Simulation summary

GW (G0W0 from PBE) run on HgSe in P3221 finished: theoretical smallest direct gap = 2.054 eV; vs experimental value: HgSe (F-43m): band gap 0.0 eV (zero-gap material)
HSE06@PBE run on ordered W0.5Mo0.5O3 in P4/nmm finished: theoretical smallest direct gap = 1.811 eV
HSE06@PBE run on WMo3S6Se2 in Pmm2, strained +3.6% in shear between [100] and [001] finished: theoretical smallest direct gap = 1.766 eV
GW (G0W0 from PBEsol) run on CdSe in F-43m, lattice fixed to that of CdS finished: theoretical smallest direct gap = 1.543 eV; vs experimental value: unstrained CdSe (zincblende, F-43m): band gap 1.7 eV (300 K)